First-principles data

1. ScTlS2 (R-3m): GGA-PBEsol (remark: doubtful: two programs disagree under PBEsol) CBM effective mass 0.89 m_0
2. CaZnGe (P63/mmc): HSE formation energy -0.56 eV/atom